Calculated properties

When Mo(PF3)6 adsorbed on CO-precovered Mo(110) with 8.0 CO per nm² (1.75 nm² surface supercell) is calculated with rev-vdW-DF2 (remark: this method missed its lab check on clean surfaces), the E_ads (negative if bound) is -0.55 eV and the shift in adsorption energy vs. the clean surface (positive if weaker) is -0.11 eV.

When Rh(C2H4)2(acac) adsorbed on Rh(111) precovered with 11.4 Al per nm² (1.57 nm² cell, acac: acetylacetonate) is calculated with r2SCAN+rVV10//rev-vdW-DF2 (remark: the same calculation in rev-vdW-DF2 missed its lab check on clean surfaces; the surface itself rearranges; it may split as it lands; the layer has a lower arrangement that the search missed; the search may have missed a lower arrangement of the layer; the slab's lower magnetic state isn't used), the E_ads (negative if bound) is -5.28 eV.